Simulation summary

DFT-PBE run on antiperovskite Sc3InN finished: average DOS within approximately ±0.4 eV of the Fermi level = 0.462 states/eV per atom
RPBE run on rhombohedral NiCu2Al4 (R3m) finished: average DOS within approximately ±0.4 eV of the Fermi level = 0.436 states/eV per atom
DFT-PBE run on BC8 Sn finished: average DOS within approximately ±0.4 eV of the Fermi level = 0.301 states/eV per atom
LAK run on trigonal Zr2CN (P-3m1), substitutional P impurity at the C site (site 2 of 2), 1 of 9 replaced finished: average DOS within approximately ±0.4 eV of the Fermi level = 0.245 states/eV per atom
DFT (LDA) run on tetragonal YTi2Ga4 (I4/mmm), substitutional Si impurity at the Ga site, 6.25% Si substitution finished: average DOS within approximately ±0.4 eV of the Fermi level = 0.755 states/eV per atom
DFT-PBEsol run on hcp Al (P6_3/mmc), neutral vacancy, 36-atom host supercell finished: average DOS within approximately ±0.4 eV of the Fermi level = 0.450 states/eV per atom
r2SCAN+rVV10 run on orthorhombic CoNi3Si4 (Pmn2_1), substitutional Ag impurity at the Ni site (next to 4 Ni and 6 Si), 16.7% Ag substitution finished: average DOS within approximately ±0.4 eV of the Fermi level = 0.259 states/eV per atom
WC run on trigonal Ta2NbC3 (P-3m1) finished: average DOS within approximately ±0.4 eV of the Fermi level = 0.337 states/eV per atom